Simulation summary

## CuAl₂O₂S₂ (Imma, no. 74)
SevenNet-l3i5 (machine-learned potential) results
shear modulus (Hill average): 41.96 GPa
Young's modulus (Hill average): 110.6 GPa

## Ti2CrMoAl12 (P4/mmm)
PET-OMat-S (machine-learned potential) results
shear modulus (Hill average): 80.73 GPa
Young's modulus (Hill average): 194.3 GPa
elastic constant C11: 178.4 GPa
elastic constant C12: 87.83 GPa
elastic constant C13: 55.99 GPa
elastic constant C33: 228.3 GPa